an In vacancy with added 2 H near the interface of amorphous HfO2 on amorphous In2O3, 3.0 Å into the amorphous In2O3 from interface 1
functional: DFT (r2SCAN)
remark: one site in one model; a metastable level in HSE06; the glass itself may hold the carrier; includes a wider rearrangement of the stack; the same calculation in HSE06 missed its lab check
thermodynamic charge-state transition energy (+3/+2) measured from the valence band top of amorphous In2O3: 0.79 eV
thermodynamic charge-state transition energy (0/-1) measured from the valence band top of amorphous In2O3: 0.58 eV